- wurtzite-structure GaN with 8.33% of its cation sites occupied by Y, film orientation (0001), biaxial strain -2%, one Ga44Y4N48 SQS, switching path: uniform, via layered hexagonal: DFT-r2SCAN (remark: the same calculation in r2SCAN+rVV10 missed its lab check; real films switch at far lower fields) intrinsic coercive field from the path's steepest slope (forward) 48.1 MV/cm, intrinsic coercive field from the path's steepest slope (backward) 48.9 MV/cm
- HfO2:Ba (Pca2₁, 3.12% cation-site substitution, 1.56% of O sites vacant for charge balance), biaxially strained (+2%) (001) film, single Hf31BaO63 SQS, coherent polarization reversal through the tetragonal structure: r2SCAN+rVV10 (remark: this method missed its lab check; the tetragonal structure is no minimum here, so the path may pass by others; real films switch at far lower fields) intrinsic coercive field from the path's steepest slope (forward) 16.3 MV/cm, intrinsic coercive field from the path's steepest slope (backward) 22.7 MV/cm
- polar orthorhombic (Pca21) Hf0.5Zr0.5O2 with Ce on 6.25% of the cation sites, (001) thin film, in-plane biaxial strain 0%, one Hf15Zr15Ce2O64 quasirandom supercell, homogeneous ferroelectric switching along the Pbcm path in which O²⁻ penetrates the cation planes: DFT-r2SCAN (remark: the same calculation in r2SCAN+rVV10 missed its lab check; real films switch at far lower fields) intrinsic coercive field from the path's steepest slope (forward) 16.2 MV/cm, intrinsic coercive field from the path's steepest slope (backward) 16.2 MV/cm
- gadolinium- and titanium-doped Pca2_1 HfO2 with the two dopants on 6.25% and 3.12% of the cation sites respectively and 1.56% of the O sites vacant for charge compensation, 0 GPa, one Hf29Gd2TiO63 quasirandom supercell, spatially uniform +P to −P switching, tetragonal pathway: DFT (LDA) (remark: the same calculation in r2SCAN+rVV10 missed its lab check; the tetragonal structure is distorted; real films switch at far lower fields) intrinsic coercive field from the path's steepest slope (forward) 12.6 MV/cm, intrinsic coercive field from the path's steepest slope (backward) 17.6 MV/cm
- cation–anion codoped Pca2₁ HfO2 (Sc on 6.25% of cation sites, F on 3.12% of anion sites), 0 GPa, one Hf30Sc2O62F2 quasirandom supercell, spatially uniform +P to −P switching, tetragonal pathway: DFT-r2SCAN (remark: the same calculation in r2SCAN+rVV10 missed its lab check; real films switch at far lower fields) intrinsic coercive field from the path's steepest slope (forward) 19.0 MV/cm, intrinsic coercive field from the path's steepest slope (backward) 17.0 MV/cm
- Hf0.5Zr0.5O2:Ni (Pca2₁, 6.25% cation-site substitution, 3.12% of O sites vacant for charge balance), zero external stress, one special quasi-random Hf15Zr15Ni2O62 cell, domain-wall-free switching with interchange of the spacer and polar layers: r2SCAN+rVV10 (remark: this method missed its lab check; real films switch at far lower fields) intrinsic coercive field from the path's steepest slope (forward) 9.8 MV/cm, intrinsic coercive field from the path's steepest slope (backward) 6.5 MV/cm
- polar orthorhombic (Pca21) ZrO2 with 12.5% Ce on the cation sites, the dopants filling adjacent cation planes in turn, normal to the a axis, zero stress, Zr28Ce4O64 supercell, homogeneous switching via Pbcm with O atoms crossing the cation planes: DFT-PBEsol (remark: the same calculation in r2SCAN+rVV10 missed its lab check; real films switch at far lower fields) intrinsic coercive field from the path's steepest slope (forward) 13.1 MV/cm, intrinsic coercive field from the path's steepest slope (backward) 13.1 MV/cm
- wurtzite Al0.67Sc0.33N with Ga on 16.7% of the cation sites, (0001) film at -3% biaxial strain, one quasi-random Al24Sc16Ga8N48 cell, uniform polarization reversal through the layered hexagonal structure: DFT-r2SCAN (remark: the same calculation in r2SCAN+rVV10 missed its lab check; real films switch at far lower fields) intrinsic coercive field from the path's steepest slope (forward) 37.7 MV/cm, intrinsic coercive field from the path's steepest slope (backward) 38.7 MV/cm
- polar orthorhombic (Pca21) ZrO2 with Ce on 18.8% of the cation sites, stress-free, one quasi-random Zr26Ce6O64 cell, uniform polarization reversal with the polar and spacer layers swapping roles: r2SCAN+rVV10 (remark: this method missed its lab check; real films switch at far lower fields) intrinsic coercive field from the path's steepest slope (forward) 5.4 MV/cm, intrinsic coercive field from the path's steepest slope (backward) 4.5 MV/cm
- ZrO2:Ca (Pca2₁, 3.12% cation-site substitution, 1.56% of O sites vacant for charge balance), (111)-oriented film at -2% epitaxial strain, biaxial, one Zr31CaO63 special quasirandom structure, uniform switching in which polar layers become spacers and vice versa: DFT (LDA) (remark: the same calculation in r2SCAN+rVV10 missed its lab check; real films switch at far lower fields) intrinsic coercive field from the path's steepest slope (forward) 11.1 MV/cm, intrinsic coercive field from the path's steepest slope (backward) 7.8 MV/cm
- HfO2:Mg (Pca2₁, 3.12% cation-site substitution, 1.56% of O sites vacant for charge balance), (001)-oriented film at +1% epitaxial strain, biaxial, one Hf31MgO63 special quasirandom structure, uniform switching in which polar layers become spacers and vice versa: DFT-r2SCAN (remark: the same calculation in r2SCAN+rVV10 missed its lab check; real films switch at far lower fields) intrinsic coercive field from the path's steepest slope (forward) 25.8 MV/cm, intrinsic coercive field from the path's steepest slope (backward) 28.6 MV/cm
- Ca-Zr co-doped wurtzite AlN with 16.7% Ca and 16.7% Zr on the cation sites, 0 GPa, one Al32Ca8Zr8N48 quasirandom supercell, spatially uniform +P to −P switching through P6_3/mmc: DFT (LDA) (remark: the same calculation in r2SCAN+rVV10 missed its lab check; real films switch at far lower fields) intrinsic coercive field from the path's steepest slope (forward) 16.0 MV/cm, intrinsic coercive field from the path's steepest slope (backward) 15.4 MV/cm
- polar orthorhombic (Pca21) HfO2 with Ca on 3.12% of the cation sites and compensating vacancies on 1.56% of the O sites, (001) film at 0% biaxial strain, one quasi-random Hf31CaO63 cell, uniform polarization reversal with oxygen crossing the cation planes, through Pbcm: DFT-r2SCAN (remark: the same calculation in r2SCAN+rVV10 missed its lab check; real films switch at far lower fields) intrinsic coercive field from the path's steepest slope (forward) 19.1 MV/cm, intrinsic coercive field from the path's steepest slope (backward) 19.1 MV/cm